formula, symmetry, system, theory, remark, result, observed
Na₅H₄F, R3̄m, -, DFT-PBEsol, -, elastic constant C13 12.23 GPa; elastic constant C33 58.60 GPa; elastic constant C44 20.98 GPa; Poisson's ratio (Hill average) 0.185; longitudinal speed of sound in a polycrystal 5.784 km/s; transverse speed of sound in a polycrystal 3.594 km/s, -
MnCr2CuN, P4/mmm, -, MACE-MPA-0 (machine-learned potential), -, elastic constant C44 86.58 GPa; Poisson's ratio (Hill average) 0.269; longitudinal speed of sound in a polycrystal 6.421 km/s; transverse speed of sound in a polycrystal 3.610 km/s; elastic Debye temperature 539.1 K, -
Au2GeSe3, Imm2, -, rev-vdW-DF2, without LO-TO splitting, highest zone-center phonon frequency 226 cm⁻¹, -
Ti₆AlInN₂, Fm3̄m, -, DFT-PBEsol, -, volume 14.0 Å³ per atom, -
Nb₄VCr, Amm2, -, DFT-r2SCAN, -, mean distance from Nb to its 8 nearest neighbours 2.771 Å, -
TaTi2W3, Amm2, -, DFT-r2SCAN, -, density 14.01 g/cm³; mean distance to the nearest neighbour 2.724 Å; lattice constant a 4.534 Å; lattice constant b 4.523 Å; lattice constant c 9.575 Å; mean distance from the Ti site to its 14 nearest neighbours 2.958 Å, -
Mg₂CdZnTe₄, P4̄m2, -, DFT-r2SCAN, -, mean electron effective mass 0.16 electron masses, -
ZrTa₂Al₄, I4/mmm, -, DFT-PBEsol, "doubtful: the average over energy may be far from the value at the Fermi level itself, and can even change the other way", density of states within about 0.2 eV of the Fermi level 0.321 states/eV per atom, -
Ba₂Mg₃Zn, R3̄m, -, SevenNet-0 (machine-learned potential), without LO-TO splitting, highest zone-center phonon frequency 179 cm⁻¹, -
IrRhAl₂, Cmme, -, LDA (VWN), -, density of states within about 0.2 eV of the Fermi level 0.499 states/eV per atom, -
Cs2O, P42/mnm, -, DFT-HSE06, -, calculated band gap 1.13 eV, Cs2O (R-3m): band gap 2.0 eV (approximate)
SrAl₂B₂O₇, R32, at the lattice parameters of CaAl₂B₂O₇, DFT-HSE06, -, calculated band gap 6.60 eV, -
SrAl₂P₂, R3̄m, -, DFT-r2SCAN, -, mean electron effective mass 0.36 electron masses, -
Cs₂Na₂HgAs₂, R3̄m, -, PBEsol+SOC, without LO-TO splitting, highest zone-center phonon frequency 241 cm⁻¹, -
Zr4S3SeTe4, P3m1, -, rVV10, without LO-TO splitting, highest zone-center phonon frequency 280 cm⁻¹, -
LiAuH₂, R3̄m, -3% uniaxial strain parallel to [112̄0], DFT-r2SCAN, -, lowest optical phonon at the zone centre (negative if imaginary) 216.4 cm⁻¹, -